Calculated properties

trigonal Al$_3$Cu$_3$Pt$_4$ (11$\bar{2}$0) in P3m1, trigonal, 4.2 Å film by r²SCAN+SOC (remark: doubtful) -> density of states N(E) averaged over approximately E$_F$ ± 0.2 eV 0.402 states/eV per atom